Calculated properties

r²SCAN predicts that Zr11Sb18 (space group I-42d) has a mean Bader charge (Zr) of 1.40 e and a mean Bader charge (Sb) of -0.85 e. r²SCAN+rVV10 predicts that LiBaLaSe3 (space group Cmcm) has a mean Bader charge (Li) of 0.87 e, a mean Bader charge (Ba) of 1.48 e, a mean Bader charge (La) of 1.83 e and a mean Bader charge (Se) of -1.39 e. r²SCAN+rVV10 gives Ba4OSe3 (space group Pmm2) a mean Bader charge (Ba) of 1.44 e, a mean Bader charge (O) of -1.48 e and a mean Bader charge (Se) of -1.42 e. r²SCAN gives Ca2Pd5Au12 (space group R-3m) a mean Bader charge (Ca) of 1.53 e, a mean Bader charge (Pd) of -0.05 e and a mean Bader charge (Au) of -0.23 e. r²SCAN+rVV10 gives Hg2UCl5 (space group I4/mmm) a mean Bader charge (Hg) of 0.26 e, a mean Bader charge (U) of 2.42 e and a mean Bader charge (Cl) of -0.59 e. r²SCAN+U predicts that CaCuCmO3Cl (space group P4/nmm) has a mean Bader charge (Ca) of 1.60 e, a mean Bader charge (Cu) of 1.07 e, a mean Bader charge (Cm) of 2.08 e, a mean Bader charge (O) of -1.31 e and a mean Bader charge (Cl) of -0.82 e. r²SCAN+rVV10 predicts that KCaInCl6 (space group P-31c) has a mean Bader charge (K) of 0.88 e, a mean Bader charge (Ca) of 1.60 e, a mean Bader charge (In) of 1.76 e and a mean Bader charge (Cl) of -0.71 e. r²SCAN gives TlPaF6 (space group R-3m) a mean Bader charge (Tl) of 0.94 e, a mean Bader charge (Pa) of 3.26 e and a mean Bader charge (F) of -0.70 e. r²SCAN predicts that RuRhIn2 (space group P4/mmm) has a mean Bader charge (Ru) of -0.60 e, a mean Bader charge (Rh) of -0.69 e and a mean Bader charge (In) of 0.64 e. r²SCAN gives Pt9GaAl2 (space group P4/mmm) a mean Bader charge (Pt) of -0.59 e, a mean Bader charge (Ga) of 0.97 e and a mean Bader charge (Al) of 2.18 e. r²SCAN+U predicts that MnTi2O4 (space group I41/a) has a mean Bader charge (Mn) of 1.50 e, a mean Bader charge (Ti) of 2.03 e and a mean Bader charge (O) of -1.39 e. r²SCAN predicts that MgRh3In3 (space group R-3m) has a mean Bader charge (Mg) of 1.59 e, a mean Bader charge (Rh) of -1.00 e and a mean Bader charge (In) of 0.47 e.